- GaAs, N replacing As next to O replacing As (NAs–OAs), charge 0, spin 1/2, about Cs symmetry, nucleus: Ga with 1 N at 2.03 Å and 3 As at 2.48 to 2.50 Å, 3.38 Å from the atom with the most spin: DD-PBE0 on HSE06 geometries (remark: this charge is never the stable one) net spin on the atom (in its Voronoi cell) 0.015 electrons